Simulation summary

HSEsol run on B2 ZrRu [Pm-3m] finished: net magnetization = 0.00 μ_B/atom